With transition-state theory on HSE06-D3(BJ)//r²SCAN+rVV10 with a CCSD(T) cluster correction, we obtain for the etch step (*O)3Si(NH2) + HCl(g) → (*O)2SiCl(NH2) + *OH (HCl breaking the Si-O back bond) on (101) face of α-cristobalite SiO2 carrying 4.9 NH2 per nm² (1.63 nm² slab model) (remark: r2SCAN+rVV10 missed its lab check on barriers; a higher saddle may lie on the way; a proton is already shared or passed in the adsorbed state; the surface is metastable, as it has a lower form) a log10(k/s⁻¹) for barrier crossing from the adsorbed state at 25 °C of -19.2, a log10(k/s⁻¹) for barrier crossing from the adsorbed state at 250 °C of -5.5 and a log10(k/s⁻¹) for barrier crossing from the adsorbed state at 600 °C of 1.8.